Calculated properties

When AuPd2Zr2 (Cmcm) is calculated with HSE06 (remark: doubtful: it includes the strain energy of another functional's geometry), the ΔH_f is -0.80 eV atom⁻¹.

We ran HSE06 on a neutral H interstitial in CsNaHgS2 (C2/m) (30-atom cell, from the pure elements) (remark: doubtful: it includes the strain energy of another functional's geometry) and found that its formation energy is 1.37 eV.

When Mo substituting for Nb in Zr3NbC2N2 (R-3m) (1 in 4) is calculated with PBEsol, the energy of substitution is 1.31 eV.

When Ag2AuBa4 (C2/m) is calculated with HSE06, the calculated band gap is 0.00 eV.

When the (010) surface of CsNa2F3 (Immm) (11.4 Å film) is calculated with SOGGA, the calculated minimum vertical band gap is 4.938 eV.

When the (1 1 0) surface plane of AgNiPt4 (P4/mmm) (7.8 Å film) is calculated with PBEsol, the net magnetic moment μ is 0.20 μB/atom.

When In substituting for Ga in zinc-blende GaAs (F-43m) (1 in 27) is calculated with GAM, the energy of substitution is 0.53 eV.

When a sheet of SnPtSSe3 (Cm) (1 layer) is calculated with HSE06+BSE, the ground-state direct-exciton binding energy is 0.651 eV and the energy of the lowest optically active exciton is 1.607 eV.

We ran HSE06 on the (1 0 0) surface plane of ZnPt2ScLa (I-4m2) (8.1 Å film) and found that its calculated band gap is 0.00 eV.

When the (0 0 1) surface plane of orthorhombic perovskite InYO3 (8.2 Å film) is calculated with MACE-MPA-0 (machine-learned potential), the surface energy is 1.24 J/m2.

We ran MACE-MPA-0 (machine-learned potential) on Mo3W4 (C2/m) and found that its ΔH_f is 0.00 eV atom⁻¹.

When the (1 1 0) surface plane of NiPd4Fe4 (I4/mmm) (11.4 Å film) is calculated with PBEsol, the mean NN distance is 2.578 Å, the slab thickness between the outermost nuclei is 9.576 Å and the shortest interatomic distance is 2.554 Å.

We ran LDA on La3Pt3P2 (Cmcm) and found that its calculated band gap is 0.00 eV.

We ran vdW-DF-C09 on the (0 1 0) surface plane of BiSn5Se6 (C2/m) (18.6 Å film) (remark: doubtful: it includes the strain energy of another functional's geometry) and found that its surface energy is 0.56 J/m2.

When In substituting for Hf (8-fold site) in Hf3GeO8 (I-42m) (1 in 12) is calculated with r2SCAN+D3(BJ), the energy of substitution is 8.47 eV.

When Zn substituting for Cu in YCuF6 (R-3) (1 in 4) is calculated with r2SCAN, the energy of substitution is -0.48 eV.